Simulation summary

PET-OMat-S (machine-learned potential) predicts that InCuSe2 (space group No. 46) (C2 order) has an energy relative to the P-4m2 ordering of 24.16 meV/atom.

HSE06 predicts that Mg4SSe2Te (space group C2) has an energy relative to the P-4m2 ordering of -1.113 meV/atom.

WC predicts that BAlPSb (space group No. 42) (remark: doubtful: it includes the strain energy of another functional's geometry) has an energy relative to the P-4m2 ordering of -17.49 meV/atom.